Calculated properties

Task: estimate the PBEsol result for Ta substituting for Nb (site 1 of 3) in Nb3V2C2N3 (P3m1) (1 in 12).
Answer: DOS within ~0.4 eV of E_F 0.517 states/eV per atom

Q: What does PBEsol give for a neutral interstitial oxygen atom (O(i)) in As2CsRu2 (I4/mmm, tetragonal) (25-atom cell)?
A: The DOS within ~0.4 eV of E_F is 0.700 states/eV per atom.

Task: estimate the r2SCAN result for barium-site cesium (Cs(Ba)) in BaMnS4Y (P21/m, monoclinic) (1 in 4).
Answer: DOS within ~0.4 eV of E_F 0.255 states/eV per atom, electron spin polarization in an energy window around E_F 99.79 %, total spin moment per cell 15 μ_B and maximum local spin moment 3.524 μ_B

Task: estimate the BLYP result for indium-site platinum (Pt(In)) in Ni3Sn-type InTi3 (1 in 6).
Answer: DOS within ~0.4 eV of E_F 1.384 states/eV per atom

Q: What does LDA give for BP2Ti6 (P-62m, hexagonal)?
A: The DOS within ~0.4 eV of E_F is 0.511 states/eV per atom.

Task: estimate the r2SCAN result for Fe2MnNi12Pt (I4/mmm, tetragonal).
Answer: DOS within ~0.4 eV of E_F 0.723 states/eV per atom, electron spin polarization in an energy window around E_F -57.91 % and maximum local spin moment 3.782 μ_B

Q: What does MN12-L give for S substituting for O (next to 2 Sc and 1 W) in Sc2WBiO8 (Cmmm) (1 in 16)?
A: The DOS within ~0.4 eV of E_F is 0.221 states/eV per atom.

Q: What does r2SCAN+rVV10 give for copper-site gold (Au(Cu)) in Al5CuIr4 (P4/mmm, tetragonal) (1 in 4)?
A: The DOS within ~0.4 eV of E_F is 0.220 states/eV per atom.

Task: estimate the r2SCAN+rVV10 result for antimony-site bismuth (Bi(Sb)) in PdSbSr (P63/mmc, hexagonal) (1 in 8).
Answer: DOS within ~0.4 eV of E_F 0.687 states/eV per atom

Task: estimate the r2SCAN result for a neutral germanium vacancy defect (v(Ge)) in Ge3Ta2Ti3 (P63/mcm, hexagonal) (32-atom cell).
Answer: DOS within ~0.4 eV of E_F 0.661 states/eV per atom

Task: estimate the MS0 result for Pd3Pt12Ru (P4/mmm, tetragonal).
Answer: DOS within ~0.4 eV of E_F 1.429 states/eV per atom

Q: What does v2-sregTM give for Ga2Mg5Rh4 (P-1, triclinic)?
A: The DOS within ~0.4 eV of E_F is 0.273 states/eV per atom.

Task: estimate the rev-vdW-DF2 result for Zn substituting for Si in NbSiSe (P4/nmm) (1 in 8).
Answer: DOS within ~0.4 eV of E_F 0.435 states/eV per atom

Task: estimate the optB86b-vdW result for Cu substituting for Ni (site 1 of 2) in RuPtNi2Al4 (P4/mmm) (1 in 8).
Answer: DOS within ~0.4 eV of E_F 0.378 states/eV per atom

Q: What does PBEsol give for B6HfTa4 (P2/m, monoclinic)?
A: The DOS within ~0.4 eV of E_F is 0.181 states/eV per atom.

Task: estimate the r2SCAN result for a neutral gallium-on-chromium antisite defect (Ga(Cr)) in CCrGaTa (P-6m2, hexagonal) (32-atom cell).
Answer: DOS within ~0.4 eV of E_F 0.382 states/eV per atom, electron spin polarization in an energy window around E_F 27.26 % and maximum local spin moment 1.985 μ_B

Q: What does BLYP give for Mo3Nb4W2 (P-3m1, trigonal) (remark: doubtful: the average over energy may be far from the value at the Fermi level itself, and can even change the other way)?
A: The DOS within ~0.4 eV of E_F is 0.572 states/eV per atom.

Task: estimate the HISS result for Al substituting for Mo in Ba2MoCrO6 (Fm-3m) (1 in 4).
Answer: DOS within ~0.4 eV of E_F 0.070 states/eV per atom, electron spin polarization in an energy window around E_F -99.92 %, total spin moment per cell 11 μ_B and maximum local spin moment 2.576 μ_B

Task: estimate the PBEsol result for Ca5Au2Sn (Fmmm).
Answer: DOS within ~0.4 eV of E_F 0.676 states/eV per atom

Q: What does PBEsol give for a neutral titanium vacancy defect (v(Ti)) (3-fold site) in C2PtTi3 (P63/mmc, hexagonal) (48-atom cell)?
A: The DOS within ~0.4 eV of E_F is 0.517 states/eV per atom.

Task: estimate the AM05 result for Ti4CoCu3 (I4mm).
Answer: DOS within ~0.4 eV of E_F 0.954 states/eV per atom

Q: What does SCAN give for molybdenum-site tungsten (W(Mo)) (next to 2 Mo, 6 Si and 4 Ta) in Mo2Si4TaTi (Pmm2, orthorhombic) (1 in 8)?
A: The DOS within ~0.4 eV of E_F is 0.436 states/eV per atom.

Task: estimate the HSE12s result for VIr2Co (P4/mmm).
Answer: DOS within ~0.4 eV of E_F 0.389 states/eV per atom

Task: estimate the r2SCAN+SOC result for germanium-site gallium (Ga(Ge)) in AgCaGeNi (P4/nmm, tetragonal) (1 in 8).
Answer: DOS within ~0.4 eV of E_F 0.569 states/eV per atom

Task: estimate the HSE06 result for Ag5Au6Cu (Immm, orthorhombic).
Answer: DOS within ~0.4 eV of E_F 0.230 states/eV per atom

Task: estimate the r2SCAN+SOC result for a neutral germanium vacancy defect (v(Ge)) (6-fold site) in Ge2Ni3Si2Zr (Pm, monoclinic) (32-atom cell).
Answer: DOS within ~0.4 eV of E_F 0.441 states/eV per atom

Task: estimate the BEEF-vdW result for a neutral Ti-on-Ni antisite (site 4 of 4) in Ti5Ni5Ge6 (Pm) (32-atom cell).
Answer: DOS within ~0.4 eV of E_F 0.751 states/eV per atom

Task: estimate the HSE06 result for hafnium-site tungsten (W(Hf)) (14-fold site) in BGe2Hf6 (P31m, trigonal) (1 in 18).
Answer: DOS within ~0.4 eV of E_F 0.308 states/eV per atom

Task: estimate the r2SCAN result for IrNi14Ga (Amm2).
Answer: DOS within ~0.4 eV of E_F 1.096 states/eV per atom, electron spin polarization in an energy window around E_F -64.49 % and maximum local spin moment 0.794 μ_B

Task: estimate the HSE06 result for magnesium-site zinc (Zn(Mg)) in HfMg2Pd9 (P4/mmm, tetragonal) (1 in 4).
Answer: DOS within ~0.4 eV of E_F 0.537 states/eV per atom

Task: estimate the HISS result for HfSc14Ti (Amm2, orthorhombic).
Answer: DOS within ~0.4 eV of E_F 1.193 states/eV per atom

Task: estimate the SOGGA11 result for Pt8Sr3Zn (Cm, monoclinic).
Answer: DOS within ~0.4 eV of E_F 0.492 states/eV per atom